DFT results

Task: estimate the LAK on r²SCAN geometries result for the nearest metal to an H on metal at an O vacancy holding two H (charge 0) in a-In-Zn-O (cation ratio In:Zn = 1:1) (remark: such values missed their lab check, which had only other elements; a learned potential made the glass; some sites aren't minima in HSE06; some sites include a lasting rearrangement of the glass).
Answer: size of the quadrupole coupling C_Q of ¹¹⁵In (mean over 8 sites where that is In) 248 MHz, size of the quadrupole coupling C_Q of ¹¹⁵In (lowest of 8 sites where that is In) 101 MHz, size of the quadrupole coupling C_Q of ¹¹⁵In (highest of 8 sites where that is In) 393 MHz and scatter (1σ) of the size of the quadrupole coupling C_Q of ¹¹⁵In (over 8 sites where that is In) 90 MHz

Q: What does r2SCAN meta-GGA give for scandium-doped HfO₂, antipolar orthorhombic phase (Pbca), 6.25% of cation sites doped, 1.56% of oxygen sites vacant as compensation (clamped to the polar phase's (111) plane at +2% biaxial strain, in its own lowest orientation, one quasi-random Hf30Sc2O63 cell) (remark: not checked against measurements)?
A: The theoretical band gap (counting any defect levels) is 4.03 eV.